At the SevenNet-l3i5 (machine-learned potential) level, LiHg3O2 (R-3m) shows a volume of 20.0 Å³ per atom.